| compound | space group | method | shear elastic modulus [GPa] | tensile modulus [GPa] | ν | ρ_calc [g/cm^3] | B [GPa] | universal anisotropy index (5G_V/GR + KV/KR − 6) | measured |
|---|---|---|---|---|---|---|---|---|---|
| MgAu2ZnGa | P3m1, trigonal | r2SCAN meta-GGA | 31.8 | 85.9 | 0.35 | 10.1 | 92.9 | 1.2 | - |
| Zr2InAl2 | P4/mbm, tetragonal | r2SCAN meta-GGA | 68.4 | 169 | 0.23 | 5.85 | 106 | 0.81 | - |
| ScTa2Ru3 | P4/mmm, tetragonal | r2SCAN meta-GGA | 93.3 | 245 | 0.31 | 12.4 | 219 | 0.02 | - |
| Ba2In3Ge | Cm, monoclinic | r2SCAN meta-GGA | 19.8 | 49.8 | 0.26 | 6.04 | 33.9 | 0.88 | - |
| Ti5As3 | Pnma, orthorhombic | r2SCAN meta-GGA | 59.4 | 157 | 0.32 | 6.03 | 144 | 0.23 | - |
| infinite-layer LaNiO2 | - | r2SCAN+U | 72.0 | 187 | 0.30 | 7.19 | 153 | 1.0 | - |
| MgB9N | R-3m | r2SCAN meta-GGA | 179 | 421 | 0.18 | 2.60 | 215 | 0.17 | density 2.57 g/cm³ (trigonal, X-ray density from lattice parameters) |
| V3MoB4 | Pmm2 | r2SCAN meta-GGA | 237 | 562 | 0.19 | 6.51 | 298 | 0.08 | - |
| Sb (elemental antimony) | Pmma, orthorhombic | r2SCAN+rVV10 | 22.0 | 53.7 | 0.22 | 6.78 | 29.5 | 4.3 | Sb (R-3m): shear modulus 19 GPa, Young's modulus 77.9 GPa (298 K), density 6691 kg/m³ (293 K), bulk modulus 38.3 GPa (298 K, isothermal); Sb (rhombohedral, R-3m): Poisson's ratio 0.33 (polycrystal, derived from measured elastic moduli) |
| Co3ZnN | Pm-3m | r2SCAN meta-GGA | 110 | 282 | 0.28 | 8.27 | 218 | 0.29 | - |
| La2CuGaAl6 | P4mm, tetragonal | r2SCAN meta-GGA | 52.8 | 130 | 0.23 | 4.73 | 80.5 | 0.19 | - |
| ScMn2SiC | Cmcm, orthorhombic | r2SCAN meta-GGA | 86.0 | 218 | 0.27 | 5.07 | 155 | 0.41 | - |
| Hf3TaRu2 | P4/mmm, tetragonal | r2SCAN meta-GGA | 92.1 | 236 | 0.28 | 14.2 | 181 | 0.12 | - |
| UCo2Si2 | I4/mmm, tetragonal | r2SCAN meta-GGA | 96.3 | 239 | 0.24 | 9.26 | 154 | 0.04 | - |
| RbCeSe2 | R-3m, rhombohedral | r2SCAN+rVV10 | 21.6 | 54.3 | 0.25 | 4.84 | 36.8 | 0.76 | - |
| Fe3VSe4 | P-4, tetragonal | r2SCAN meta-GGA | 17.9 | 46.0 | 0.28 | 5.08 | 35.0 | 0.52 | - |
| YCuZnAl2 | I4mm, tetragonal | r2SCAN meta-GGA | 57.4 | 144 | 0.25 | 5.13 | 96.0 | 0.30 | - |
| K2FeO4 | Pnma | r2SCAN+U | 15.4 | 39.8 | 0.29 | 2.89 | 31.3 | 0.37 | density 2.829 g/cm³ |
| LaCoC2 | P41, tetragonal | r2SCAN meta-GGA | 75.4 | 195 | 0.29 | 6.83 | 157 | 0.35 | - |
| Fe7Sb10O18Cl8 | P-1, triclinic | r2SCAN+U+rVV10 | 14.8 | 38.8 | 0.31 | 4.77 | 30.7 | 6.2 | - |
| Tb3CuSnSe7 | P63, hexagonal | r2SCAN meta-GGA | 25.1 | 65.3 | 0.30 | 6.85 | 53.6 | 0.35 | density 7.0319 g/cm³ (hexagonal, calculated from lattice parameters) |
| Sc2Mg2Au3 | R-3m, rhombohedral | r2SCAN meta-GGA | 30.6 | 81.1 | 0.33 | 8.46 | 77.5 | 0.17 | - |
| CaYRhGe2 | C2/m, monoclinic | r2SCAN meta-GGA | 53.4 | 132 | 0.24 | 5.95 | 83.4 | 0.11 | - |
| Ca5Ag4Ga | P4/mmm | r2SCAN meta-GGA | 19.7 | 50.8 | 0.29 | 4.68 | 40.8 | 0.30 | - |
| Sc5Co4Ru | P4/mmm | r2SCAN meta-GGA | 66.2 | 164 | 0.24 | 5.94 | 107 | 0.20 | - |
| LaZrTe3 | C2/m, monoclinic | r2SCAN+rVV10 | 29.0 | 72.5 | 0.25 | 6.54 | 48.2 | 0.25 | - |
| RbHg3Br7 | C2/m, monoclinic | r2SCAN+rVV10 | 7.2 | 18.5 | 0.29 | 5.93 | 13.8 | 1.1 | - |
| CrFeRh | I4mm, tetragonal | r2SCAN meta-GGA | 71.4 | 187 | 0.31 | 8.71 | 161 | 2.4 | - |
| Ti4FeN2 | Cmcm, orthorhombic | r2SCAN meta-GGA | 144 | 355 | 0.24 | 5.60 | 224 | 0.06 | - |
| half-Heusler NbIrGe | - | r2SCAN meta-GGA | 84.0 | 222 | 0.32 | 11.1 | 206 | 0.28 | - |
| PbU2S5 | P21/c, monoclinic | r2SCAN meta-GGA | 29.7 | 74.9 | 0.26 | 7.52 | 51.8 | 0.14 | PbU2S5 (orthorhombic): density 7.65 g/cm³ (experimental density) |
| CaLaB12 | Fm-3m | r2SCAN meta-GGA | 117 | 286 | 0.22 | 3.60 | 169 | 1.7 | - |